At the PBEsol ΔSCF on r2SCAN+rVV10 geometries level, a C atom (in a molecule with no bond to the surface; bonded to 2 O and C) of intact adsorbed EtCOOH on amorphous SiO2 with 4.1 OH per nm² (coverage 0.69 per nm²) (remark: not checked against measurements; one small patch, and a learned potential made the glass; the surface is metastable, as it has a lower form) shows a core-level C 1s binding-energy shift (relative to C bonded to 2 O and C in gaseous EtCOOH) of -0.48 eV.